Compound  Symmetry  System  Theory  Remark  Result
tetragonal Rb₄IrO₄ (100) surface  I4/m  t_film = 12.2 Å  PBEsol  not the ground state  E_vac − E_CBM 1.50 eV
trigonal Pt₃GeBi₅ (101̄0) surface  P31m  t_film = 22.7 Å  r2SCAN  -  E_vac − EF 4.23 eV
tetragonal CrPt₅ (110) surface  P4/mmm  t_film = 7.7 Å  HSE06  doubtful: it includes the strain energy of another functional's geometry  surface energy per unit area 1.87 J m⁻²
monoclinic Cs₃Au₂I  C2/c  -  PBEsol  -  effective mass of electrons 0.85 m_e